Computed values

PET-OMat-S (machine-learned potential) run on Ge3SnSe2Te2 (P4mm), -0.8% uniaxial deformation along [110] finished: energy relative to the unstrained cell = 0.735 meV/atom, uniaxial stress, positive in tension = -1.041 GPa
GGA-PBEsol run on Ti2Ag3Al3 (Pmmm) finished: density of states within about 0.2 eV of the Fermi level = 0.744 states/eV per atom
rVV10+U run on C6H23N3NiO7S (P-1) finished: net magnetic moment = 0.05 μB per atom
PET-OMat-S (machine-learned potential) run on LuGa3 (I4/mmm) finished: elastic constant C44 = 43.89 GPa, Poisson's ratio (Hill average) = 0.319, longitudinal speed of sound in a polycrystal = 3.522 km/s, transverse speed of sound in a polycrystal = 1.815 km/s, elastic Debye temperature = 225.9 K [measured: LuGa3 (Pm-3m): Debye temperature 187 K (single crystal, Grüneisen-Bloch fit to resistivity)]